DFT results

According to DD-RSH-CAM, rhenium incorporated on the indium sublattice (ReIn) in GaInZnO₄ (R3m) (remark: spin-orbit coupling matters here, and is left out; less sure for a partly filled d or f shell; the host's gap may be too wide) has a (3+/4+) charge transition level above the VBM of 1.22 eV, a (3+/4+) charge transition level below the CBM of 3.24 eV, a (2+/3+) charge transition level above the VBM of 1.78 eV, a (2+/3+) charge transition level below the CBM of 2.69 eV, a (+/2+) charge transition level above the VBM of 2.27 eV and a (+/2+) charge transition level below the CBM of 2.20 eV.
At the r2SCAN+rVV10 level, Al substitutional at the Mo site of freestanding single-layer 2H-MoS₂ (remark: such values missed their lab check) shows a (2-/-) charge transition level above the VBM of 1.95 eV, a (2-/-) charge transition level below the CBM of -0.18 eV and a (-1/-2) charge transition level relative to the vacuum level of -4.21 eV.
According to DFT-HSE06, hydrogen incorporated on the tellurium sublattice (HTe) in alpha-GeTe (R3m) (remark: spin-orbit coupling matters here, and is left out; a charge may not be stable; a less sure level; this method missed its lab check) has a (-/+) charge transition level above the VBM of 0.04 eV and a (-/+) charge transition level below the CBM of 0.69 eV.
According to DFT-r2SCAN, a phosphorus–phosphorus defect pair (PGe–PGe) in diamond-cubic Ge (Fd-3m) (in its lowest form at each charge) (remark: the pair may not be bound; one charge would lose its carrier to a band) has a (+/2+) charge transition level above the VBM of -0.04 eV, a shift per unit pressure of the (+2/+1) defect level measured from the valence band edge, ET − EV of 8 meV/GPa and a shift per unit pressure of the (+2/+1) trap depth measured from the conduction band edge, EC − ET of 39 meV/GPa.
At the DFT-HSE06 level, substitutional defect Na_In in an unsupported InSe sheet one monolayer thick (remark: the same atoms are lower as another defect; a charge is only barely stable; such values missed their lab check) shows a (0/2+) charge transition level above the VBM of 0.05 eV, a (0/2+) charge transition level below the CBM of 2.22 eV and a (+2/0) charge transition level relative to the vacuum level of -6.39 eV.
According to HISS, titanium incorporated on the silicon sublattice (TiSi) in 4H-SiC (on the quasi-cubic site of Si, net spin 0 μB at charge 0 and 1 μB at charge -1) (remark: this method missed its lab check) has a (-/0) charge transition level above the VBM of 3.06 eV and a (-/0) charge transition level below the CBM of 0.62 eV. When SiC (4H, P63mc) is measured, the defect level below the conduction band is 0.117 eV (single crystal, for Ti, ionized acceptor, hexagonal site) and the defect level below the conduction band is 0.16 eV (for Ti, acceptor, cubic site).
According to DD-RSH-CAM, Ta on B's site in Al7BN8 (Cm) (an ordered alloy) (remark: spin-orbit coupling matters here, and is left out; less sure for a partly filled d or f shell; a charge may not be stable; the carriers may be the host's own) has a (-/0) charge transition level above the VBM of 5.33 eV, a (-/0) charge transition level below the CBM of 0.59 eV, a (2-/-) charge transition level above the VBM of 5.54 eV, a (2-/-) charge transition level below the CBM of 0.37 eV, a (4-/2-) charge transition level above the VBM of 5.88 eV and a (4-/2-) charge transition level below the CBM of 0.04 eV.
At the DFT-HSE06 level, Fe on In's site in zinc-blende InP (F-43m) (net spin 5 μB at charge 0 and 4 μB at charge -1) (remark: this level is far from its measurements) shows a (-/0) charge transition level above the VBM of 0.58 eV and a (-/0) charge transition level below the CBM of 0.77 eV. When InP (F-43m) is measured, the defect level above the valence band is 650 meV (for Fe, acceptor) and the defect level below the conduction band is 0.63 eV (for Fe, deep acceptor, Fe3+ on In site).
At the r2SCAN with HSE06 band edges level, interstitial H in InAl7N8 (Cm) (an ordered alloy) (remark: a lower state may be missing; the host's gap may be too narrow) shows a (-/+) charge transition level above the VBM of 3.21 eV and a (-/+) charge transition level below the CBM of 1.32 eV.
At the r2SCAN with HSE06 band edges level, ruthenium incorporated on the aluminum sublattice (RuAl) in wurtzite AlN (remark: less sure for a partly filled d or f shell; the host's gap may be too narrow) shows a (+/2+) charge transition level above the VBM of 1.08 eV, a (+/2+) charge transition level below the CBM of 4.51 eV, a (0/+) charge transition level above the VBM of 2.93 eV, a (0/+) charge transition level below the CBM of 2.66 eV, a (-/0) charge transition level above the VBM of 3.66 eV and a (-/0) charge transition level below the CBM of 1.94 eV.
According to DFT-HSE06, C on As's site in free-standing monolayer arsenene (buckled honeycomb) (remark: such values missed their lab check) has a (0/+) charge transition level above the VBM of 0.13 eV, a (0/+) charge transition level below the CBM of 2.15 eV, a (+1/0) charge transition level relative to the vacuum level of -5.73 eV, a (-/0) charge transition level above the VBM of 1.97 eV, a (-/0) charge transition level below the CBM of 0.30 eV and a (0/-1) charge transition level relative to the vacuum level of -3.88 eV.
At the DD-RSH-CAM level, phosphorus incorporated on the aluminum sublattice (PAl) in Al₇ScN₈ (Cm) (an ordered alloy, on the 2a site with 4 N neighbours at a mean 1.91 Å) shows a (0/2+) charge transition level above the VBM of 4.28 eV and a (0/2+) charge transition level below the CBM of 1.73 eV.
At the r2SCAN+rVV10 level, Mo-for-Se substitution in a suspended 2H Janus MoSSe monolayer (remark: such values missed their lab check) shows a (0/+) charge transition level above the VBM of 0.38 eV, a (0/+) charge transition level below the CBM of 1.29 eV, a (+1/0) charge transition level relative to the vacuum level of -5.50 eV, a (-/0) charge transition level above the VBM of 1.33 eV, a (-/0) charge transition level below the CBM of 0.34 eV and a (0/-1) charge transition level relative to the vacuum level of -4.55 eV.
According to HISS, a niobium–vacancy defect pair (NbHf–VO) in monoclinic HfO₂ (P2₁/c) (on the O site with 4 Hf neighbours at a mean 2.20 Å, net spin 2 μB at charge -1 and 1 μB at charge -2) (remark: this method missed its lab check) has a (2-/-) charge transition level above the VBM of 6.23 eV and a (2-/-) charge transition level below the CBM of 0.34 eV.
According to r2SCAN with HSE06 band edges, Nb on Si's site in alpha-Si3N4 (P31c) (on the 6c site with 4 N neighbours at a mean 1.74 Å) (remark: less sure for a partly filled d or f shell; an unsure finite-size correction; the host's gap may be too narrow; this method missed its lab check) has a (3-/-) charge transition level above the VBM of 5.58 eV and a (3-/-) charge transition level below the CBM of 0.55 eV.
At the DD-r2SCAN level, an arsenic–arsenic defect pair (AsSi–AsSi) in c-Si (in its lowest form at each charge) (remark: the pair may not be bound) shows a (+/2+) charge transition level above the VBM of 0.44 eV, a shift per unit pressure of the (+2/+1) defect level measured from the valence band edge, ET − EV of 4 meV/GPa and a shift per unit pressure of the (+2/+1) trap depth measured from the conduction band edge, EC − ET of -21 meV/GPa.
According to G₀W₀@r2SCAN + r2SCAN relaxation energies, interstitial Cl in HfSiO4 (I41/amd) (remark: a lower state may be missing; a charge may not be stable; the host's gap may be too narrow; the carriers probably lie mostly on the host's atoms; not converged with the cell's size; not checked against measurements) has a (-/0) charge transition level above the VBM of 2.87 eV.
According to r2SCAN with HSE06 band edges, an interstitial gold atom (Auᵢ) in c-In₂O₃ (remark: a lower state may be missing; spin-orbit coupling matters here, and is left out; less sure for a partly filled d or f shell; an unsure finite-size correction; the host's gap may be too narrow) has a (2+/3+) charge transition level above the VBM of 0.68 eV and a (2+/3+) charge transition level below the CBM of 1.92 eV.
According to DFT-r2SCAN, ruthenium incorporated on the germanium sublattice (RuGe) in argutite (GeO₂) (in its lowest form at each charge) (remark: not checked against measurements) has a (-/0) charge transition level above the VBM of 2.26 eV, a shift per unit pressure of the (0/-1) defect level measured from the valence band edge, ET − EV of 12 meV/GPa and a shift per unit pressure of the (0/-1) trap depth measured from the conduction band edge, EC − ET of 39 meV/GPa.
At the HISS level, F on C's site in C (Fd-3m) (net spin 1 μB at charge 0 and 2 μB at charge -1) (remark: may be a broken-symmetry spin state; this method missed its lab check) shows a (-/0) charge transition level above the VBM of 4.19 eV and a (-/0) charge transition level below the CBM of 1.83 eV.
According to r2SCAN with HSE06 band edges + a polaron self-interaction correction, yttrium incorporated on the titanium sublattice (YTi) in cubic perovskite TiSrO₃ (remark: less sure for a partly filled d or f shell; the host's gap is unsure; this method missed its lab check) has a (-/0) charge transition level above the VBM of 0.37 eV and a (-/0) charge transition level below the CBM of 2.96 eV.
According to DD-r2SCAN, a gallium self-interstitial (Gaᵢ) in monoclinic Ga₂O₃ (net spin 1 μB at charge +2 and 0 μB at charge +1) (remark: one charge is never the lowest (negative U)) has a (+/2+) charge transition level above the VBM of 4.34 eV and a (+/2+) charge transition level below the CBM of 1.20 eV.
At the DFT-HSE06 level, Ir on Al's site in alpha-Al2O3 (R-3c) (in its lowest form at each charge) (remark: not checked against measurements) shows a (+/2+) charge transition level above the VBM of 1.10 eV, a shift per unit pressure of the (+2/+1) defect level measured from the valence band edge, ET − EV of -8 meV/GPa and a shift per unit pressure of the (+2/+1) trap depth measured from the conduction band edge, EC − ET of 60 meV/GPa.
According to DFT-r2SCAN, Al interstitial in amorphous SiOCN with an H content of 11% (mean over cells' lowest sites) (remark: not checked against measurements; the glass is a bond-switching model) has a (+/3+) charge transition level above the VBM of 0.38 eV and a (0/+) charge transition level above the VBM of 2.72 eV.